Calculated properties

Calculations on C$_{12}$H$_{10}$N$_{4}$O$_{2}$ (P2$_{1}$/c) with r²SCAN+rVV10 yield an electric field gradient V$_{zz}$ at O of -15.5 ×10²¹ V/m², an electric field gradient asymmetry η at the oxygen nucleus of 0.09, a magnitude of e²qQ/h at the O site of 9.59 MHz and an O NQR frequency ν$_{NQR}$ (highest line) of 2.87 MHz. With r²SCAN, we obtain for PrZr$_{3}$F$_{15}$ (R3m) an electric field gradient V$_{zz}$ at Zr of 9.59 ×10²¹ V/m², an electric field gradient asymmetry η at the zirconium nucleus of 0.88, a magnitude of e²qQ/h at the Zr site of 40.8 MHz and a Zr NQR frequency ν$_{NQR}$ (highest line) of 11.0 MHz. Calculations on YMg2Co9 (R-3m) with r²SCAN yield an electric field gradient V$_{zz}$ at Y of 7.07 ×10²¹ V/m², an electric field gradient asymmetry η at the yttrium nucleus of 0.06, an electric field gradient V$_{zz}$ at Mg of -0.05 ×10²¹ V/m², an electric field gradient asymmetry η at the magnesium nucleus of 0.87, a magnitude of e²qQ/h at the Mg site of 0.233 MHz and a Mg NQR frequency ν$_{NQR}$ (highest line) of 0.063 MHz. With r²SCAN+rVV10, we obtain for InTeS (Cmcm) an electric field gradient V$_{zz}$ at In of 12.4 ×10²¹ V/m², an electric field gradient asymmetry η at the indium nucleus of 0.17, a magnitude of e²qQ/h at the In site of 231 MHz, an In NQR frequency ν$_{NQR}$ (highest line) of 38.4 MHz, an electric field gradient V$_{zz}$ at Te of 44.7 ×10²¹ V/m² and an electric field gradient asymmetry η at the tellurium nucleus of 0.01. Calculations on CsHgPaCl6 (P-31c) with r²SCAN+rVV10 yield an electric field gradient V$_{zz}$ at Cs of -1.55 ×10²¹ V/m², an electric field gradient asymmetry η at the cesium nucleus of 0.00, a magnitude of e²qQ/h at the Cs site of 0.128 MHz, a Cs NQR frequency ν$_{NQR}$ (highest line) of 0.027 MHz, an electric field gradient V$_{zz}$ at Pa of 2.51 ×10²¹ V/m² and an electric field gradient asymmetry η at the protactinium nucleus of 0.00. With r²SCAN, we obtain for Ca$_{2}$Pt$_{2}$O$_{7}$ (Fd$\bar{3}$m) an electric field gradient V$_{zz}$ at Ca of -6.17 ×10²¹ V/m², an electric field gradient asymmetry η at the calcium nucleus of 0.00, a magnitude of e²qQ/h at the Ca site of 6.09 MHz and a Ca NQR frequency ν$_{NQR}$ (highest line) of 1.31 MHz. Calculations on SrCuF4 (I41/a) with r²SCAN+U yield an electric field gradient V$_{zz}$ at Sr of 0.38 ×10²¹ V/m², an electric field gradient asymmetry η at the strontium nucleus of 0.00, a magnitude of e²qQ/h at the Sr site of 2.80 MHz, a Sr NQR frequency ν$_{NQR}$ (highest line) of 0.466 MHz, an electric field gradient V$_{zz}$ at Cu of -21.3 ×10²¹ V/m² and an electric field gradient asymmetry η at the copper nucleus of 0.00. Calculations on V$_{12}$PdPt$_{3}$ (Pmmm) with r²SCAN yield an electric field gradient V$_{zz}$ at Pd of 0.73 ×10²¹ V/m², an electric field gradient asymmetry η at the palladium nucleus of 0.79, a magnitude of e²qQ/h at the Pd site of 11.7 MHz and a Pd NQR frequency ν$_{NQR}$ (highest line) of 3.19 MHz. With r²SCAN, we obtain for NaCeClF$_{4}$ (C2/m) an electric field gradient V$_{zz}$ at Na of -1.44 ×10²¹ V/m², an electric field gradient asymmetry η at the sodium nucleus of 0.96, a magnitude of e²qQ/h at the Na site of 3.62 MHz, a Na NQR frequency ν$_{NQR}$ (highest line) of 2.07 MHz, an electric field gradient V$_{zz}$ at Ce of 12.7 ×10²¹ V/m² and an electric field gradient asymmetry η at the cerium nucleus of 0.75. With r²SCAN+rVV10, we obtain for CsRuS$_{2}$ (C2/m) an electric field gradient V$_{zz}$ at Cs of 5.40 ×10²¹ V/m², an electric field gradient asymmetry η at the cesium nucleus of 0.51, a magnitude of e²qQ/h at the Cs site of 0.448 MHz, a Cs NQR frequency ν$_{NQR}$ (highest line) of 0.093 MHz, an electric field gradient V$_{zz}$ at Ru of -13.9 ×10²¹ V/m² and an electric field gradient asymmetry η at the ruthenium nucleus of 0.04. With r²SCAN, we obtain for Sc$_{2}$Mg$_{2}$AgAu$_{2}$Zn (P$\bar{4}$m2) an electric field gradient V$_{zz}$ at Sc of 0.38 ×10²¹ V/m², an electric field gradient asymmetry η at the scandium nucleus of 0.85, a magnitude of e²qQ/h at the Sc site of 2.03 MHz, a Sc NQR frequency ν$_{NQR}$ (highest line) of 0.401 MHz, an electric field gradient V$_{zz}$ at Mg of 0.15 ×10²¹ V/m² and an electric field gradient asymmetry η at the magnesium nucleus of 0.75. With r²SCAN, we obtain for ScPd$_{6}$Cu (P4/mmm) an electric field gradient V$_{zz}$ at Sc of -0.44 ×10²¹ V/m², an electric field gradient asymmetry η at the scandium nucleus of 0.00, a magnitude of e²qQ/h at the Sc site of 2.34 MHz, a Sc NQR frequency ν$_{NQR}$ (highest line) of 0.502 MHz, an electric field gradient V$_{zz}$ at Cu of -0.37 ×10²¹ V/m² and an electric field gradient asymmetry η at the copper nucleus of 0.00.